First-principles data

Compound & Case & Method & Calculated smallest direct gap [eV] & observed \\
\hline
anatase (titania) & uniaxial strain ∥ [001]: +2.4% & GW (G0W0 from PBE) & 4.012 & unstrained TiO2 (anatase, I41/amd): smallest direct gap = 3.5 eV \\